Calculated properties

According to HSE06 hybrid DFT, the H–vacancy complex (H_{i}–v_{Sc}) in cubic Sc2O3 has a (-2/0) CTL above the VBM of 1.50 eV, a (-2/0) CTL below the CBM of 4.20 eV, a (-4/-2) CTL above the VBM of 5.16 eV and a (-4/-2) CTL below the CBM of 0.53 eV.
At the r2SCAN meta-GGA level, a random alloy of MoWB (I4/mcm) (remark: The cell didn't keep the structure that is given, since the atoms of one kind of site moved 0.17 Å together, so its values are those of a distorted form) shows a V/N of 12.2 A^3/atom.
According to r2SCAN+rVV10 with HSE06 band edges, a Sn vacancy defect in Cd1 Cu2 S2 Sn1 Te2 (Fmm2) has an unpaired-electron count n_unp at a net charge of +2 of 0.00, an unpaired-electron count n_unp at a net charge of +1 of 1, an unpaired-electron count n_unp at a net charge of 0 of 0.00, an unpaired-electron count n_unp at a net charge of -2 of 0.00 and an unpaired-electron count n_unp at a net charge of -3 of 1.
At the r2SCAN+rVV10 level, the C5H16Cl2MgO9P2 (0 0 1) surface (P-1) (top layer H, then a half layer of H and H) shows an outward displacement of the outermost H atoms relative to the slab centre of -0.11 Å.
At the r2SCAN with HSE06 band edges level, Li on the Zn site in Be1 O4 Zn3 (Pmn2_1) (site 2a at 0 0.15 0, in the growth that favours it most) (remark: further charges may be stable) shows a defect formation energy ΔHD,q (q = +1, EF = EV) of 2.10 eV, a defect formation energy ΔHD,q (q = 0, EF = EV) of 1.45 eV and a defect formation energy ΔHD,q (q = -1, EF = EV) of 2.12 eV.
At the r2SCAN+U level, a neutral Ni vacancy in Sr3Ni2O6 (R-3c) (site 6a at 0 0 0.25, Ni-rich) shows an E_form of 4.50 eV.
According to HSE06 hybrid DFT, Te on the Cd site in Cd1 Mg1 Te2 (Cm) (site 2a at 0.75 0 0.25) (remark: further charges may be stable) has a (+1/+2) CTL above the VBM of 0.31 eV, a (+1/+2) CTL below the CBM of 2.08 eV, a (0/+1) CTL above the VBM of 0.65 eV, a (0/+1) CTL below the CBM of 1.74 eV, a (-2/0) CTL above the VBM of 1.66 eV and a (-2/0) CTL below the CBM of 0.73 eV.
According to r2SCAN with HSE06 band edges, a Mg vacancy defect in calcium ferrite-type MgAl2O4 (in the growth that favours it most) (remark: further charges may be stable) has an E_form (EF at midgap) of -1.61 eV.
According to r2SCAN+rVV10, the Al3 Cl12 Y1 (10-10) surface (P3_112) (top layer 2 Cl, then 2 Al, 4 Cl, 2 Cl, Y (out of YCl2) and 4 Cl and, on the other side, top layer 2 Cl, then 2 Cl (out of YCl2), 2 Al, 2 Cl, 2 Cl, 2 Cl and Y2Cl6) has an avg. surface energy γs of 0.10 J/m², an energy of filled surface states above the top of the valence band of 0.57 eV and an average tensile surface stress (τ11 + τ22)/2 of 0.0 N/m.
According to r2SCAN meta-GGA, the Ba1 O7 Si2 Zn2 (0 0 1) surface (Cmcm) (top layer a half layer of Zn, then 2 O, from the bulk band edges) has an ionization potential (IP) of 6.39 eV.
According to HSE06 hybrid DFT, the Zr–Si complex (Zr_{Al}–Si_{Al}) in alpha-Al2O3 (R-3c) has a complex binding energy for Si_{Al}[+1] + Zr_{Al}[+1] -> (Si_{Al}–Zr_{Al})[+2] (energy cost of separating the pair) of -0.35 eV, a complex binding energy for Si_{Al}[+1] + Zr_{Al}[-1] -> (Si_{Al}–Zr_{Al})[0] (energy cost of separating the pair) of 2.36 eV and a complex binding energy for Si_{Al}[-1] + Zr_{Al}[-1] -> (Si_{Al}–Zr_{Al})[-2] (energy cost of separating the pair) of 1.70 eV.
According to r2SCAN meta-GGA, the Mg5 Pd10 Si16 (1 0 0) surface (F-43m) (top layer Pd, then 4 Si) has an outward displacement of the outermost Pd atoms relative to the slab centre of -0.35 Å.
At the r2SCAN with HSE06 band edges level, Li on the Ca site in grossite (CaAl4O7) shows a (-1/0) CTL above the VBM of 0.92 eV and a (-1/0) CTL below the CBM of 4.90 eV.
At the HSE06 hybrid DFT level, a molybdenum divacancy (v_{Mo}–v_{Mo}) in 2H-MoS2 (P6_3/mmc) (remark: v_Mo–v_Mo can rearrange into a lower defect) shows a complex binding energy for v_{Mo}[0] + v_{Mo}[0] -> (v_{Mo}–v_{Mo})[0] (energy cost of separating the pair) of 2.73 eV and a complex binding energy for v_{Mo}[-1] + v_{Mo}[-1] -> (v_{Mo}–v_{Mo})[-2] (energy cost of separating the pair) of 2.27 eV.
According to r2SCAN meta-GGA, the monoclinic LaVO4 (0 0 1) surface (top layer O, then 2 O) has a specific surface energy of 0.57 J/m².
According to r2SCAN meta-GGA, the Cu–Zr complex (Cu_{i}–Zr_{Hf}) in monoclinic HfO2 has a (+2/+3) CTL above the VBM of 0.36 eV, a (+1/+2) CTL above the VBM of 1.69 eV and a (-1/+1) CTL above the VBM of 3.93 eV.
According to r2SCAN meta-GGA, the 33R-SiC (11-20) surface (R3m) (top layer SiC, then SiC, from the bulk band edges) has an ionization potential (IP) of 6.11 eV. In experiments on SiC (cubic, F-43m), the ionisation energy is 7 eV (photoemission threshold).
At the r2SCAN meta-GGA level, the O–C complex (O_{As}–C_{As}) in B3 AlAs shows a complex binding energy for C_{As}[-1] + O_{As}[+1] -> (C_{As}–O_{As})[0] (energy cost of separating the pair) of 0.72 eV and a complex binding energy for C_{As}[-1] + O_{As}[-1] -> (C_{As}–O_{As})[-2] (energy cost of separating the pair) of -0.07 eV.
According to r2SCAN meta-GGA, the Rh3 Ti4 V1 (1 0 1) surface (I4/mmm) (top layer a half layer of V, then Ti) has a specific surface energy of 2.62 J/m².
According to r2SCAN with HSE06 band edges, Ge vacancy in Sn7GeO16 (Immm) has an unpaired-electron count n_unp at a net charge of -4 of 0.00.
At the r2SCAN+rVV10 level, a neutral Hg vacancy defect in Al1 Cu1 Hg2 Se4 (I-4) (site 2c at 0 0.5 0.25, Hg-rich) shows an E_form of 0.96 eV.
According to r2SCAN with HSE06 band edges, Cl on the O site in tialite (Al2TiO5) (site 8f at 0 0.04 0.62, in the growth that favours it most) has an E_form (EF at midgap) of 1.35 eV.
At the HSE06 hybrid DFT level, vanadium diffusing interstitially in diamond-cubic Ge (q=+2, unpaired electrons: 3) shows a ΔEm for three-dimensional migration of 1.08 eV.
At the r2SCAN+rVV10 with HSE06 band edges level, a H interstitial in Bi1 Sb3 Se6 (P2_1/m) (in the growth that favours it most) shows a defect formation energy ΔHD,q (q = +1, EF = EV) of 0.85 eV and a defect formation energy ΔHD,q (q = -1, EF = EV) of 1.97 eV.